DFT results

| crystal | space group | system | method | remark | result |
|---|---|---|---|---|---|
| monoclinic HfO2 | - | interstitial H complexed with O-site C (H(i)–C(O)), defect charge +1, O site with CN = 3, host d(O–Hf) = 2.04–2.14 Å | r²SCAN | such values missed their lab check | O 1s initial-state CLS (binding-energy scale, perfect-crystal reference) of one atom at a distance of 1.7 Å from the defect centre 1.84 eV; O 1s initial-state CLS (binding-energy scale, perfect-crystal reference) of one atom at a distance of 2.4 Å from the defect centre -0.05 eV; initial-state EB(defective) − EB(pristine) for O 1s, averaged over 2 atoms 2.6 Å from the defect center 0.22 eV; O 1s initial-state CLS (binding-energy scale, perfect-crystal reference) of one atom at a distance of 2.7 Å from the defect centre 0.28 eV; oxygen 1s initial-state core-level shift (CLS) in binding energy with respect to the pristine crystal, for the one atom with the lower value among 2 inequivalent types 2.9 Å from the center of the defect 0.18 eV; initial-state O 1s core-level binding energy shift relative to the pristine crystal for an atom 2.9 Å from the defect center (higher value of 2 inequivalent site types at that distance) 0.48 eV |
| bare W(110) | - | Si2Cl6 adsorbed on a full inhibitor layer of butanethiol (bound by BuSH → C4H9* + S* + ½ H2; 2.7 per nm²), less one molecule per cell,, 1.48 nm² cell | transition-state theory on optB88-vdW//r2SCAN+rVV10 | not checked against measurements; with estimated vibrations | log10 of the molecular desorption rate constant in s⁻¹ at 250 °C 11.0; log10 of the molecular desorption rate constant in s⁻¹ at 400 °C 12.6 |
| the gas-phase reaction HCl + Si(OH)(OSiH3)3 → H2O + SiCl(OSiH3)3 | - | second reactant: a molecular model of a lone silanol; surface modeled: silica | ωB97X-D3(BJ) | - | ΔS_rxn at 298 K and 1 bar 7.2 J/(mol K); ΣZPE(products) − ΣZPE(reactants) 4.9 kJ/mol |
| clean Si(001)-2×1, strained by −1.5% in its plane | - | reaction SiH4(g) → SiH3* + H* (dissociative adsorption) at the two atoms of one dimer (bare Si and bare Si), 2.29 nm² cell | transition-state theory on HSE06-D3(BJ)//r2SCAN+rVV10 | r2SCAN+rVV10 missed its lab check on barriers | log10 of the reaction rate per free site in s⁻¹ from the gas at 1 Torr and 400 °C 4.0; log10 of the reaction rate per free site in s⁻¹ from the gas at 1 Torr and 600 °C 3.8; log10 of the reaction rate per free site in s⁻¹ from the gas at 1 Torr and 800 °C 3.7; log10 of the reaction rate per free site in s⁻¹ from the gas at 1 Torr and 1000 °C 3.7; log10 of the surface reaction rate constant in s⁻¹, starting from the adsorbed state, at 400 °C 9.8; log10 of the surface reaction rate constant in s⁻¹, starting from the adsorbed state, at 600 °C 10.3 |
| Mo5Si3 | I4/mcm, tetragonal | off-stoichiometric, +0.2 at.% Si | PBEsol + transition-state theory with r2SCAN vibrations | the same calculation in r2SCAN missed its lab check on diffusion in compounds; a lower path may exist | local Arrhenius slope −kB ∂ln D/∂(1/T) at 300 °C for net-transport, non-tracer D of Mo within the basal plane 4.96 eV; log10 D of Mo (D in cm²/s, net transport, not tracer) at 100 °C, perpendicular to the c axis -69.6; log10 D of Mo (D in cm²/s, net transport, not tracer) at 300 °C, perpendicular to the c axis -46.6; log10 D of Mo (D in cm²/s, net transport, not tracer) at 400 °C, perpendicular to the c axis -40.0 |
| HfO2 with the monoclinic P21/c structure, In acceptors on 18.8% of the cation sublattice, O-site vacancies (4.69%) providing charge compensation | - | no applied stress, one SQS realization with cell contents Hf26In6O61 | GGA-PBEsol | not checked against measurements | orientationally averaged ε∞ 4.82 |
| hexagonal La2O3 | P-3m1 | N on O's site, charge 0, spin 1/2, on the O site with 6 La at a mean 2.73 Å, about D3d symmetry, nucleus: La with 7 O at 2.36 to 2.74 Å, 4.78 Å from the atom with the most spin, mean of 6 alike | PBEsol on HSE06 geometries | the isotropic part lacks core polarization | ¹³⁹La isotropic hyperfine coupling constant 0.50 MHz; b(¹³⁹La) (A∥ = a_iso + 2b) 0.37 MHz |
| the aqueous cleavage of the Ge-N bond of Ge(OH)3-NH2 (a cluster model of the oxidised surface of a nitride of Ge) by F⁻ | - | 3 further explicit waters, etchant at 1 mol/L, associative path | DLPNO-CCSD(T)/CBS//B3LYP-D4 plus ωB97M-V/SMD solvation | this method missed its lab check | Gibbs free energy of association of the separated reactants into the reactant complex at 25 °C 22.4 kJ/mol; G(TS1) − G(separated reactants) for Ge–F formation at 25 °C 36.1 kJ/mol; ΔG for forming the first intermediate, an adduct, from the separate reactants at 25 °C 24.1 kJ/mol; relative Gibbs energy of TS2 (hydrogen transfer, 25 °C, separated reactants as zero) 52.3 kJ/mol; relative free energy at 25 °C of the adduct formed as the second intermediate, with the sum of the isolated reactants set to zero 43.8 kJ/mol; free energy of the H-transfer transition state TS3 relative to the isolated reactants at 25 °C 44.5 kJ/mol |
| adsorbed CF on the hydroxylated (-111) surface of monoclinic ZrO2, with 4.5 bridging OH groups per nm² | - | molecular adsorption, coverage 0.75 nm⁻² | ωB97M-V//r2SCAN+rVV10 | not checked against measurements; at best metastable, as a reacted form is lower in r2SCAN+rVV10; a bond of the surface opens | adsorption energy (negative if bound) -1.47 eV |
| sapphire (Al2O3) | - | O vacancy defect complexed with Al-site Si (VO–SiAl), charge -2, spin 1/2, about C1 symmetry, nucleus: Si with 1 O at 1.90 Å, part of the defect and with the most spin | HSE | - | N↑ − N↓ in the atom's Voronoi cell 0.585 electrons; net s-electron spin within the atom's projector augmented-wave sphere 0.086 electrons; local p-channel spin population (PAW-sphere projection) 0.225 electrons |
| pair of neutral Sc and Ag atoms in vacuum | - | interaction energy as a fraction of the bare internuclear repulsion, lowest state identified | scalar-relativistic r2SCAN | not checked against measurements | screening function φ(0.25 Å) 0.179; screening function φ(0.3 Å) 0.142; screening function φ(0.35 Å) 0.111; screening function φ(0.4 Å) 0.0890; screening function φ(0.45 Å) 0.0724; screening function φ(0.5 Å) 0.0596 |
| Ir(111) with adsorbed CH2C(CH)OH | - | - | RPBE//rev-vdW-DF2 | the same calculation in rev-vdW-DF2 missed its lab check | ΔE_form with CH4, H2O and H2 gases as the energy reference 3.95 eV |
| Li(OAc)(g) + e⁻ → Li(g) + OAc⁻(g) | - | - | CCSD(T)//ωB97X-D3(BJ) | not checked against measurements | reaction threshold energy from thermochemistry at 0 K 2.02 eV |
| (10-10) surface of β-Si3N4 covered by 4.5 NH2 and 4.5 NH per nm² | - | reaction N-H* + HfCl4 → N-HfCl3* + HCl (first ligand exchange), surface supercell of 1.32 nm² | transition-state theory on RPBE//r2SCAN+rVV10 | r2SCAN+rVV10 missed its lab check on barriers; the products lie above the transition state | log10 of the surface reaction rate constant in s⁻¹, starting from the adsorbed state, at 100 °C 5.7; log10 of the surface reaction rate constant in s⁻¹, starting from the adsorbed state, at 200 °C 7.2; log10 of the surface reaction rate constant in s⁻¹, starting from the adsorbed state, at 300 °C 8.1; log10 of the surface reaction rate constant in s⁻¹, starting from the adsorbed state, at 400 °C 8.7 |
| amorphous In-Ga-Zn oxide (In:Ga:Zn = 1:3:2) | - | O atom (bonded to 3 In and 1 Zn; 3.88 Å from the defect) at interstitial H (charge -1; as H on metal; nearest metals In at 1.8 Å, Zn at 2.2 Å, Zn at 2.9 Å, Zn at 2.9 Å and Ga at 3.1 Å) | HSE06 on r2SCAN geometries | such values missed their lab check; a learned potential made the glass; usually not the lowest form at this charge; includes a lasting rearrangement of the glass | NQCC C_Q for ¹⁷O -2.41 MHz |
| clean (0001) surface of ruthenium | - | reaction Ru(chd)(CO)3 → Ru(chd)(CO)2* + CO* (Ru(chd)(CO)3 = tricarbonyl(1,3-cyclohexadiene)ruthenium) at a full inhibitor layer of (dimethylamino)trimethylsilane (bound by SiMe3(NMe2) → SiC5H14N* + ½ H2; 1.9 per nm²), less one molecule per cell,, supercell area of 1.57 nm² | rev-vdW-DF2//r2SCAN+rVV10 | not checked against measurements; the inhibitors move aside, over an unknown barrier | apparent barrier (transition state vs. separated reactants) -3.27 eV; ΔE‡ (from the adsorbed state) 0.08 eV; ΔE‡ shift of the TS level by the inhibitor (inhibited − uninhibited, best site on each) 0.17 eV; energy change of reaction from isolated reactants to adsorbed products -3.90 eV |
| gas-phase transition state en route from MoO2F2 and HCHO to the addition product Mo(HCOO)(OH)F2 | - | step 2 of 2 along the triplet reaction coordinate | ωB97X-D3(BJ) | - | imaginary frequency magnitude 2099 cm-1; Hirshfeld charge of the first reactant fragment -0.10 e; fragment spin population of reactant 1 1.27 |
| wurtzite GaN | P6_3mc, hexagonal | Ga-site Li (LiGa), charge +1, spin 3/2, about Cs symmetry, nucleus: Ga with 4 N at 1.93 to 1.95 Å, 1.95 Å from the atom with the most spin | PBEsol on HSE06 geometries | a lower, rearranged state exists; the ground state is unsure | ⁶⁹Ga nuclear quadrupole coupling eQV_zz/h 10.5 MHz; N↑ − N↓ in the atom's Voronoi cell 0.000 electrons |
| gas-phase reaction ZnCl(StBu) → ZnCl(SH) + Me2C=CH2 | - | - | ωB97M(2)//PBE0-D3(BJ) | not checked against measurements | enthalpy change of the reaction at 298 K 74.4 kJ/mol |
| adlayer of CHC on Si-terminated TiSi2(111) in the C54 phase | - | A = 1.36 nm² | optB88-vdW//rev-vdW-DF2 | not checked against measurements | ΔEf per adsorbate at 0.7 nm^-2 vs. CH4(g) and H2(g), mean 2.93 eV; ΔEf per adsorbate at 2.9 nm^-2 vs. CH4(g) and H2(g), mean 2.92 eV |
| a 3-layer stack of H-MoTe2 in AbA BcB AbA stacking | - | sites lettered from the bottom, anions in capitals, in an applied vertical field D/ε0, positive upward, atoms held fixed, steps are vacuum above minus below, without the applied field's own drop | LDA | not checked against measurements | ΔV at D/ε0 = 2 V/nm 3798.0 mV |
| (10-10) facet of LaCl3 | - | reaction La* + Cl* + CH4(g) → La(CH3)* + HCl(g) at a top La atom (originally bonded to 8 Cl), cell area 1.96 nm² | rev-vdW-DF2//r2SCAN+rVV10 | not checked against measurements | reaction energy for uptake of the ligand 2.85 eV |
| reaction [Fe(NH2OH)(H2O)5]²⁺ ⇌ [Fe(NH2OH)(OH)(H2O)4]⁺ + H⁺ in aqueous solution | - | ligand, in any protonation state: hydroxylamine | ωB97M-V/SMD//B3LYP-D4 with 12 explicit outer waters | this method missed its lab check; the method's mean absolute error on like measurements is 1.6 log units | pKa (25 °C) 10.1; standard reaction free energy ΔG° at 25 °C 57.8 kJ/mol |
| amorphous InGaZnO4 with a low mass density of 5.24 g cm⁻³ | - | O atom (bonded to 2 In and 2 Zn; to 2 In and 1 Zn without the defect; 3.40 Å from the defect) at interstitial H (charge +1; as a hydroxyl; nearest metals In at 2.8 Å, Zn at 2.9 Å, In at 3.0 Å, Zn at 3.0 Å and In at 3.1 Å) | r²SCAN | such values missed their lab check; a learned potential made the glass; includes a lasting rearrangement of the glass | NQCC C_Q for ¹⁷O 1.45 MHz; η (EFG) 0.49 |